Computed values

Calculations on phosphorus substituting for silicon with added hydrogen close to the interface between HfO₂ and Si(001) (8.5 Å below the upper HfO₂/Si(001) interface (interface 1), in the Si) with DFT (r2SCAN) (remark: one site in one model; a metastable level in HSE06; the passivant doesn't stay bonded at the defect; the same calculation in HSE06 missed its lab check) yield a transition level above valence band of Si (+2/+1) of 0.06 eV and a transition level above valence band of Si (+1/0) of 0.02 eV.
Calculations on P_Si–H complex near the SiO₂/Si(001) interface (model 3) (in the silicon, 7.7 Å away from interface 1) with hybrid DFT (HSE06) (remark: one site in one model; the passivant doesn't stay bonded at the defect; its depth differs with its charge; this method missed its lab check) yield a transition level above valence band of Si (+2/0) of 0.27 eV.
Calculations on P on Si's site with added H near the interface of HfO2/SiO2 on Si(001) (3.1 Å below the upper SiO₂/Si(001) interface (interface 1), in the Si) with hybrid DFT (HSE06) (remark: one site in one model; a metastable level; the passivant doesn't stay bonded at the defect; this method missed its lab check) yield a transition level above valence band of Si (+2/+1) of 0.23 eV and a transition level above valence band of Si (+1/0) of 0.06 eV.
Calculations on an O vacancy with added 2 H near the interface of Si4O5N2 on Si(001) (4.7 Å into the amorphous Si4O5N2 from interface 1) with TASK (remark: one site in one model; a metastable level in HSE06; the passivant doesn't stay bonded at the defect; the same calculation in HSE06 missed its lab check) yield a transition level above valence band of Si (+2/+1) of 0.13 eV.